Within RPBE//rev-vdW-DF2, the reaction RhCl(PF3)2* → RhCl(PF3)* + PF3* on Rh(211) precovered with 5.6 Al per nm² (1.78 nm² cell) is found to have an apparent activation barrier, referenced to the gas-phase reactant of -1.66 eV.

[Hf(C<sub>6</sub>H<sub>4</sub>O<sub>2</sub>)<sub>2</sub>(H<sub>2</sub>O)<sub>3</sub>] dissolved in water (distorted pentagonal bipyramidal, singlet, ligand bound by 4 phenolic O; ligand, in any protonation state: catecholate) was studied in B3LYP-D4/C-PCM with no outer waters, where its largest harmonic vibrational wave number ν̃ equals 3830 cm⁻¹.

Within HSE06, a pair made of a substitutional magnesium impurity at the boron site and a hydrogen interstitial (Mg<sub>B</sub>–H<sub>i</sub>) in h-BN (P6<sub>3</sub>/mmc) (at the measured lattice, charge +1, spin 1/2, about C1 symmetry, nucleus: B with 3 N at 1.44 to 1.45 Å, 1.44 Å from the atom with the most spin) is found to have a nuclear quadrupole coupling constant of ¹¹B of 3.66 MHz, a quadrupole asymmetry parameter of 0.14, an integrated spin magnetization in the atom's Voronoi volume of 0.005 electrons, a N<sub>s</sub>↑ − N<sub>s</sub>↓ in the atom's PAW sphere of -0.002 electrons and a site-projected net spin of p character (PAW sphere) of -0.001 electrons.

Within PBE0-D3(BJ) on a saddle from the learned potential OrbMol-v2, the gas-phase silylation Sb(N(CH3)2)3 + Si2H6 → Sb(N(CH3)2)2(SiH3) + SiH3N(CH3)2 (remark: not checked against measurements; DFT didn't confirm this saddle) is found to have an electronic energy of the singlet transition state relative to the separated reactants of 91.4 kJ/mol.

Within harmonic transition-state theory on optB88-vdW//rev-vdW-DF2, the reaction Ru(cod)(CO)3* → Ru(CO)3* + cod* on Ru(0001) precovered with 1.3 cod per nm² (1.59 nm² cell, cod: 1,5-cyclooctadiene) (remark: the same calculation in rev-vdW-DF2 missed its lab check on clean surfaces' barriers; an adsorbed state may be short-lived; only an estimate, as no saddle converged; may be too fast, as any rise to the separated fragments isn't counted) is found to have a log10(k<sub>f</sub>/s⁻¹) at 200 °C of -13.6, a log10(k<sub>f</sub>/s⁻¹) at 300 °C of -8.4 and a log10(k<sub>f</sub>/s⁻¹) at 400 °C of -4.7.

Within r²SCAN, a Zn atom (bonded to 4 O; 2.55 Å from the defect) at an O vacancy (charge +2; the missing O was bonded to 1 Ga and 2 Zn; nearest metals Zn at 2.4 Å, Zn at 2.5 Å, Ga at 3.0 Å, Zn at 3.1 Å and Ga at 3.3 Å) in amorphous In-Ga-Zn oxide (In:Ga:Zn = 1:1:2) (remark: such values missed their lab check; a learned potential made the glass) is found to have a QCC C_Q for Zn-67 of 45.1 MHz and a η (EFG) of 0.27.

Within RPBE, diffusion of B along the Mo(110)–TiN(111) coincidence boundary, TiN being Ti-terminated (14:13 lattice match, 0.8° rotation, strains of 0.2% and -2.7% in TiN) (remark: the same calculation in r2SCAN missed its lab check; an idealized interface) is found to have a ΔE for moving the solute from its most stable bulk Mo site to the segregation site (negative = downhill) of -1.73 eV.

Within r2SCAN+rVV10, the etch step *Ni + *Br → NiBr(g) (the Ni is an adatom, and takes Br from the terrace) on NiAl(110), terrace coverage 1.1 Br/nm² (surface unit cell of 0.92 nm²) is found to have an interatomic Ni-Br distance in the activated complex (bond made by the reaction) of 3.11 Å, an aluminum-bromine distance in the transition-state geometry, for the bond that breaks of 2.51 Å, a Ni-Br interatomic distance at the saddle point, shorter of two bonds the reaction breaks of 2.59 Å, a Ni-Br distance at the transition state, a bond that the reaction breaks, longer of two of 3.40 Å and a lower bound on the imaginary frequency of the transition state of 19 cm⁻¹.

Within DD-PBE0 on HSE06 geometries, K on Ga's site in wurtzite GaN (P63mc) (charge +1, spin 3/2, about Cs symmetry, nucleus: Ga with 4 N at 1.95 Å, 2.79 Å from the atom with the most spin) (remark: a state with opposed spins is lower; the ground state is unsure) is found to have a ⁶⁹Ga quadrupole coupling constant of -1.11 MHz and an integrated spin magnetization in the atom's Voronoi volume of -0.003 electrons.

Within rev-vdW-DF2//r2SCAN+rVV10, the reaction O-H* + Sn(NMe2)4 → O-Sn(NMe2)3* + HNMe2 (first ligand exchange) on hydroxylated m-ZrO<sub>2</sub>(-111) (4.5 bridging OH nm⁻²) (1.33 nm² surface cell) (remark: not checked against measurements; includes a rearrangement of the surface) is found to have an adsorption energy prior to reaction (negative values indicate binding) of -1.85 eV.

N on O's site next to W on Hf's site in HfZrO4 (Pc) (polar orthorhombic phase, Hf and Zr in alternate (001) planes, charge 0, spin 1/2, on the O site with 2 Hf and 1 Zr at a mean 2.11 Å, about C1 symmetry, nucleus: O with 1 Hf at 2.02 Å and 2 Zr at 2.03 to 2.14 Å, 2.77 Å from the atom with the most spin) was studied in r2SCAN on HSE06 geometries (remark: in a test radical the isotropic part was over 25% off the all-electron value), where its a<sub>iso</sub>(¹⁷O) equals -22.5 MHz and its anisotropic ¹⁷O hyperfine coupling constant b (A∥ = a + 2b) equals -2.43 MHz.

Within PBE0-D3(BJ)//ωB97X-D3(BJ), the gas-phase reaction of Pt(CH<sub>3</sub>)<sub>2</sub>(COD) and AlI<sub>3</sub> yielding Pt(CH<sub>3</sub>)(COD)I and Al(CH<sub>3</sub>)I<sub>2</sub> (cod: 1,5-cyclooctadiene) (remark: not checked against measurements; the saddle lies below the separated products; part of the path wasn't followed, so the barrier may be higher) is found to have a ΔH‡ (298 K, singlet, vs. separated reactants) of -73.8 kJ/mol.